{"formula": "ZnSb2", "sg": "P41212, #92", "case": "temperature: 600, carriers: electrons, doping: 19", "xc": "r²SCAN", "electron POP scattering rate at 600 K (undoped crystal) [per ps]": 13.7, "electron deformation potential [eV]": 1.5, "AMSET input high-frequency relative permittivity": 12.9, "relative permittivity εr (static, AMSET input)": 13.6, "effective phonon energy for polar optical scattering [meV]": 20, "input longitudinal modulus for the AMSET calculation [GPa]": 77}
{"formula": "CdAsP", "sg": "I212121, #24", "case": "temperature: 600, bands: hse06, carriers: electrons, doping: 19", "xc": "AMSET without the carriers' screening of phonons (r2SCAN's bands fitted to HSE06's, with spin-orbit coupling)", "electron POP scattering rate at 600 K (undoped crystal) [per ps]": 77.5, "AMSET thermopower at n = 10¹⁹ cm⁻³ and T = 600 K [μV/K]": -292}